Calculated properties

YPdAuAg (space group I-4m2), (100) surface, 8.3 Å film by MS1 → E<sub>vac</sub> − E<sub>F</sub> 3.74 eV
Ta<sub>2</sub>NiAl<sub>3</sub>(10-10) surface (space group P6<sub>3</sub>/mmc), 13.2 Å thick film by TASK → E<sub>vac</sub> − E<sub>F</sub> 3.97 eV